When TiRhCuSn (F-43m) is calculated with HSE06, the calculated minimum direct band gap is 1.542 eV. We ran B3PW91 on ZnCdPbMgTe4 (No. 10) (in the MgPbCdSnTe4 lattice) and found that its calculated minimum direct band gap is 1.473 eV. We ran HSE06 on C49 zirconium disilicide (ε_biax = -1% in the (001) plane) and found that its lowest zone-centre optic mode frequency (negative when imaginary) is 158.4 cm⁻¹. When Ni6In5Sn (R32) is calculated with PBEsol (remark: without LO-TO splitting), the highest phonon wavenumber at q = 0 (without LO–TO splitting) is 234 cm⁻¹.